First-principles data

We ran r2SCAN on the recoil ejection of AlBr2 from the surface of initially bare Al(111), then modified (added Br: 4.8 per nm²) (kick along the outward normal to the group AlBr2 as a whole, which has 1 Al-Al and 1 Al-Br bonds to the surface and whose Al lies 0.98 Å below the highest atom, 0.83 nm² cell at 0 K) and found that its average net atomic charge (Bader) per Br atom bonded to it before the recoil is applied is -0.81 e.